Simulation summary

| compound | space group | system | theory | volume per atom [Å3/atom] |
|---|---|---|---|---|
| SnHf2 | Cmmm | +1% isotropic strain within the (100) plane | r²SCAN | 22 |
| SrCaSF2 | I4mm | 1 + 1 superlattice | SevenNet-l3i5+D3(BJ) (machine-learned potential) | 18 |